{"compound": "MnCdSe₂", "space_group": "R-3m, #166", "system": "biaxial ε∥ = +2.4%, (0001) plane", "method": "DFT-PBEsol", "lattice strain Δd/d0 of the (0001) planes [%]": -2.348}
{"compound": "NaSb₃O₉", "space_group": "P6/mmm, #191", "system": "biaxial ε∥ = +2%, (0001) plane", "method": "DFT-PBE", "lattice strain Δd/d0 of the (0001) planes [%]": -0.242}
{"compound": "α-germanium telluride", "space_group": "R3m, #160", "system": "biaxial ε∥ = +1%, (0001) plane", "method": "DFT-PBEsol", "lattice strain Δd/d0 of the (0001) planes [%]": -0.908}
{"compound": "titanium(III) oxyfluoride", "space_group": "R-3m, #166", "system": "biaxial ε∥ = -1%, (0001) plane", "method": "DFT-PBEsol", "lattice strain Δd/d0 of the (0001) planes [%]": 1.669}
{"compound": "NiAl", "space_group": "R-3m", "system": "+1.5% biaxial strain in the (0001) plane", "method": "DFT-PBEsol", "lattice strain Δd/d0 of the (0001) planes [%]": -0.763}
{"compound": "VHfS₄", "space_group": "P-3m1, #164", "system": "biaxial ε∥ = +2%, (0001) plane", "method": "PBE+D3(BJ)", "lattice strain Δd/d0 of the (0001) planes [%]": -1.061}
{"compound": "CrMoS₄", "space_group": "P-6m2, #187", "system": "biaxial ε∥ = +1.2%, (0001) plane", "method": "PBE+D3(BJ)", "lattice strain Δd/d0 of the (0001) planes [%]": -0.424}
{"compound": "Si2CGe", "space_group": "P3m1", "system": "+2% biaxial strain in the (0001) plane", "method": "DFT-PBEsol", "lattice strain Δd/d0 of the (0001) planes [%]": -0.717}
{"compound": "Pt₂NbS₂Te₄", "space_group": "P3m1, #156", "system": "biaxial ε∥ = +2%, (0001) plane", "method": "PBE+D3(BJ)", "lattice strain Δd/d0 of the (0001) planes [%]": -2.586}
{"compound": "SnSSe", "space_group": "P-3m1, #164", "system": "biaxial ε∥ = +1.5%, (0001) plane", "method": "PBE+D3(BJ)", "lattice strain Δd/d0 of the (0001) planes [%]": -1.624}
{"compound": "Zn₇S₄Se₃", "space_group": "R3m, #160", "system": "biaxial ε∥ = -0.75%, (0001) plane", "method": "DFT-PBEsol", "lattice strain Δd/d0 of the (0001) planes [%]": 0.478}
{"compound": "PbSbAsO₆", "space_group": "P312, #149", "system": "biaxial ε∥ = +2.4%, (0001) plane", "method": "DFT-PBEsol", "lattice strain Δd/d0 of the (0001) planes [%]": -2.453}
{"compound": "Cu₅Ni₄Co", "space_group": "P-6m2, #187", "system": "biaxial ε∥ = +3%, (0001) plane", "method": "DFT-PBEsol", "lattice strain Δd/d0 of the (0001) planes [%]": -1.908}
{"compound": "Mo₂W₂Se₃Te₅", "space_group": "P3m1, #156", "system": "biaxial ε∥ = -0.8%, (0001) plane", "method": "rev-vdW-DF2", "lattice strain Δd/d0 of the (0001) planes [%]": 0.392}
{"compound": "MoTiGe₂", "space_group": "P-6m2, #187", "system": "biaxial ε∥ = +2.4%, (0001) plane", "method": "DFT-r2SCAN", "lattice strain Δd/d0 of the (0001) planes [%]": -2.612}
{"compound": "trigonal selenium", "system": "biaxial ε∥ = -1%, (0001) plane", "method": "PBE+D3(BJ)", "lattice strain Δd/d0 of the (0001) planes [%]": 0.556}